First-principles data

When Ag2V2TiSe6 in P-31m is calculated with r2SCAN (remark: doubtful: it includes the strain energy of another functional's geometry), the E_form is -0.78 eV atom⁻¹.

We ran r2SCAN on PbCd4Se5 in Imm2 (-1.5% uniaxial strain parallel to [001]) and found that its electron band mass is 0.61 m0.